Simulation summary

Task: estimate the r²SCAN result for tetragonal GdPuO4 (No. 141).
Answer: μ_0M 1.52 T

Task: estimate the r2SCAN+rVV10 result for monoclinic Ti5S8 (No. 8).
Answer: mean net atomic charge of Ti from Bader analysis 1.73 e and mean net atomic charge of S from Bader analysis -1.08 e

Task: estimate the r²SCAN result for tetragonal Sc2HfAg (No. 123).
Answer: volume per atom 21.5 Å³ per atom

Task: estimate the r²SCAN result for orthorhombic LaCu2GeN (No. 63).
Answer: calculated E_gap 0.00 eV

Q: What does r²SCAN give for monoclinic Hf2Zr2C3 (No. 12)?
A: The ρλ product along the least favorable axis is 33.2 ×10⁻¹⁶ Ω m².

Task: estimate the r2SCAN+rVV10 result for monoclinic K3Np2HfS6 (No. 12).
Answer: average Bader volume per K atom 20.4 Å³, average Bader volume per Np atom 21.3 Å³, average Bader volume per Hf atom 13.2 Å³ and average Bader volume per S atom 30.4 Å³

Q: What does r2SCAN+U give for RaFeF6 (C2/m)?
A: The CBM effective mass is 2.90 mₑ.

Q: What does r²SCAN give for Ag6Zn3In (P21/m)?
A: The mean net atomic charge of Ag from Bader analysis is -0.21 e, the mean net atomic charge of Zn from Bader analysis is 0.31 e and the mean net atomic charge of In from Bader analysis is 0.34 e.

Task: estimate the r²SCAN result for monoclinic Ru2AsP3 (No. 6).
Answer: stiffness coefficient c44 95.6 GPa, stiffness coefficient c55 169 GPa, stiffness coefficient c66 181 GPa, stiffness coefficient c15 -4.1 GPa, stiffness coefficient c25 -2.0 GPa and stiffness coefficient c35 -6.9 GPa

Task: estimate the r²SCAN result for TiMo3Mn2B4 (Amm2).
Answer: Drude plasma frequency 2.06 eV, Fermi velocity v_F (rms) 2.12 ×10⁵ m/s, interconnect figure of merit ρλ 28.3 ×10⁻¹⁶ Ω m², minimum plasma energy ħω_p 1.95 eV, maximum plasma frequency 2.15 eV and best-axis ρλ 27.4 ×10⁻¹⁶ Ω m²

Q: What does r2SCAN+rVV10 shifted to the HSE06 gap give for monoclinic TlAg2SrCl8 (No. 10)?
A: The calculated absorption edge offset above E_g is 0.03 eV, the direct absorption onset at α = 10 μm⁻¹ is 0.70 eV and the theoretical maximum power conversion efficiency of a 0.5 μm thick solar cell from direct absorption is 19.1 %.

Q: What does r2SCAN+rVV10 give for monoclinic CsKFe2S4 (No. 5)?
A: The magnetic moment is 0.00 μ_B/atom.

Task: estimate the r²SCAN result for ZnNiOS (P63mc).
Answer: E_form -0.81 eV atom⁻¹

Q: What does r²SCAN give for monoclinic CaPdSi (No. 14)?
A: The compression modulus is 67 GPa.

Q: What does r2SCAN+rVV10 give for monoclinic C30H18F12N6P2RhS6 (No. 12)?
A: The average Bader volume per Rh atom is 13.2 Å³, the average Bader volume per C atom is 9.9 Å³, the average Bader volume per P atom is 2.2 Å³, the average Bader volume per N atom is 11.1 Å³, the average Bader volume per H atom is 5.9 Å³ and the average Bader volume per S atom is 23.9 Å³.

Task: estimate the r²SCAN result for Cr5Mn (Cmmm) (remark: metallic, and in good metals electrons carry most of the heat).
Answer: bulk modulus divided by modulus of rigidity 0.75, speed of sound (longitudinal) 5.51 km/s, transverse elastic wave velocity v_t 3.82 km/s, average elastic wave velocity v_m 4.15 km/s, Debye temperature 522 K and κ_ph,min 1.3 W/mK